DFT (PBEsol) run on barium nickel bismuth oxide BaNiBiO6 (space group #149), lattice parameters set to BaPtBiO6 values (remark: without LO-TO splitting) finished: highest zone-center phonon = 561 cm-1